Within PET-OMat-S (machine-learned potential), monoclinic CdHgZnTe3 in Cm is found to have a formation energy of -0.36 eV/atom.

Within PET-OMat-S (machine-learned potential), VNbC2 in I41/amd is found to have a formation energy of -0.43 eV/atom.

Within DFT (PBEsol), tetragonal BaS2 in I4/mcm is found to have a formation energy of -1.46 eV/atom.

cubic Pb6SiO8 in F-43m was studied in SCAN (remark: doubtful: it includes the strain energy of another functional's geometry), where its formation energy equals -1.58 eV/atom.

orthorhombic LuTi2Al2Ga2 in Imm2 was studied in HSE06 hybrid DFT, where its formation energy equals -0.52 eV/atom.

MgCd2O3 in Cc was studied in HSE06 hybrid DFT (remark: doubtful: it includes the strain energy of another functional's geometry), where its formation energy equals -1.57 eV/atom.

Within DFT (PBEsol), rhombohedral CaSc2SnO6 in R3 is found to have a formation energy of -2.95 eV/atom.

Within r2SCAN meta-GGA, cubic RhZnCu4 in F-43m is found to have a formation energy of 0.03 eV/atom.

rhombohedral CB4Cl6O in R3m was studied in SevenNet-0+D3(BJ) (machine-learned potential), where its formation energy equals -0.81 eV/atom.

trigonal Ti3TaGa2C2 in P3m1 was studied in r2SCAN meta-GGA, where its formation energy equals -0.84 eV/atom.

orthorhombic V2NbSb in Ama2 was studied in HSE06 hybrid DFT (remark: doubtful: it includes the strain energy of another functional's geometry), where its formation energy equals -0.34 eV/atom.

tetragonal Ti2TaSb in P4/mmm was studied in r2SCAN meta-GGA, where its formation energy equals -0.36 eV/atom.

Within DFT (PBEsol), tetragonal Pb2GaNbO6 in P4/mmm is found to have a formation energy of -1.91 eV/atom.

Within SCAN+rVV10, tetragonal AgAuSn2 in P4/mmm is found to have a formation energy of 0.11 eV/atom.

Within DFT (PBEsol), triclinic Na2TlBiI3Br3 in P1 is found to have a formation energy of -1.08 eV/atom.

Within PBEsol+D3(BJ), trigonal Cd3S2Te in P3m1 is found to have a formation energy of -0.50 eV/atom.

Within DFT (PBEsol), triclinic ordered Sc0.5Ga0.5N in P1 is found to have a formation energy of -1.07 eV/atom.

orthorhombic TiV2Si6 in C222 was studied in PET-MAD-S 1.6 (machine-learned potential), where its formation energy equals -0.47 eV/atom.

Within SCAN+rVV10, monoclinic PdNb2S4Se2 in C2/m is found to have a formation energy of -0.95 eV/atom.

Within DFT-LDA, tetragonal TaRu2Pt in I-4m2 is found to have a formation energy of -0.39 eV/atom.

Within SevenNet-l3i5 (machine-learned potential), orthorhombic BaSrPdAg in Amm2 is found to have a formation energy of -0.45 eV/atom.

tetragonal CuAgIn2S4 in I-4 was studied in DFT (PBEsol), where its formation energy equals -0.47 eV/atom.

monoclinic ordered In0.75Ga0.25P0.5Sb0.5 in Cm was studied in OFR2, where its formation energy equals -0.21 eV/atom.

monoclinic Ba3Sc2ZrSO8 in C2/m was studied in HSE06 hybrid DFT, where its formation energy equals -2.87 eV/atom.

Within rVV10, rhombohedral HfTeH2 in R-3m is found to have a formation energy of -0.50 eV/atom.

Within rev-vdW-DF2, trigonal ordered Hf0.5Zr0.5S2 in P-3m1 is found to have a formation energy of -1.73 eV/atom.

Within DFT-LDA, KNaLiAs in R3m is found to have a formation energy of -0.53 eV/atom.

rhombohedral ordered Mg0.25Hg0.25Zn0.5S in R3m was studied in DFT (PBEsol), where its formation energy equals -0.79 eV/atom.

rhombohedral Nb2CrMo3 in R-3m was studied in DFT-LDA, where its formation energy equals 0.10 eV/atom.

orthorhombic SnO2 in Ibam was studied in HSE06 hybrid DFT (remark: doubtful: it includes the strain energy of another functional's geometry), where its formation energy equals -1.38 eV/atom. Experimentally, SnO2 (P42/mnm) has a formation enthalpy of -577.6 kJ/mol (298 K).

orthorhombic AgPS in Pnma was studied in r2SCAN meta-GGA, where its formation energy equals -0.17 eV/atom.

Within r2SCAN meta-GGA, monoclinic Mg2TaO3 in C2/m is found to have a formation energy of -2.18 eV/atom.